DFT results

Crystal  Case  Method  Remark  Result
ion-pair production in the gas phase (e + InHCl$_{2}$ → InHCl⁺ + Cl⁻ + e)  -  ωB97M-V//ωB97X-D3(BJ)  not checked against measurements  thermochemical threshold at 0 K 7.72 eV
interstitial Pb in amorphous SiO$_{2}$  charge state 0, averaged over the lowest-energy site in each cell  r²SCAN  this method missed its lab check; a learned potential made the glass  NN distance around Pb 2.51 angstrom
gas-phase reaction Ru(tfac)3 → Ru(tfac)2 + tfac  tfac: trifluoroacetylacetonato  PBE0-D3(BJ)  -  minimum Ru-O distance to the leaving ligand in the reactant 1.991 angstrom; d$_{max}$(Ru-O) to the leaving ligand in the reactant 2.013 angstrom; total Wiberg-Mayer bond order to the dissociating ligand 0.89; q$_{Bader}$(LG), reactant (LG = leaving group) -0.58 e; electronic dissociation energy to frozen fragments 490 kJ mol⁻¹
unsupported 2-cation-layer ZrO$_{2}$ (001) slab cleaved from the monoclinic P21/c phase  27 Å² surface cell, 2 H$_{2}$O added to each of the top and bottom faces  r2SCAN+rVV10  not checked against measurements  relative change in interlayer spacing from the bulk value for cation layers 1 and 2 (layer 1 at the surface, mean of the two faces) 1.9 %